crystal; space group; case; functional; remark; bulk modulus B [GPa]
Nb8Fe; Fmmm; -; PBEsol; -; 192
MgZn3SeTe3; P3m1; on the lattice of MgCd3SeTe3; PBEsol; -; 22
ScB4N5; Imm2; -; PET-MAD-S 1.6 (machine-learned potential); -; 275
TiAu6Ag; C2/m; -; SevenNet-l3i5 (machine-learned potential); -; 132
Hg3Bi3Te5Se; Cm; -; r²SCAN; doubtful: the cells may differ in a second way, such as a distortion that only some of them made, so their differences needn't come from the stated change; 32
ZrCo2Al; Pm-3m; -; PBEsol; -; 157
V4WIr5; P4/mmm; -; MACE-MPA-0 (machine-learned potential); -; 270
CAsF5N2OSe2; P21/c; -; SevenNet-0+D3(BJ) (machine-learned potential); -; 15
LaCuAuGa2; I-4m2; -; HSE06; -; 90
TaNbN; Cm; -; PET-OMAD-S (machine-learned potential); -; 248
NbMnAs; P-62m; -; r²SCAN; "not the ground state; doubtful"; 136
HfNi4Cd; F-43m; -; PBEsol; -; 190
HfRuGe; Pnma; -; PET-OMat-S (machine-learned potential); -; 174
MgCd2ZnTe4; R3m; R3m order with 30% unlike pairs; PET-OMat-S (machine-learned potential); -; 36
Pd4NiAgIn6; I4/mmm; -; r²SCAN; -; 122
Nb6NiPt; Pm-3; -; r²SCAN; -; 204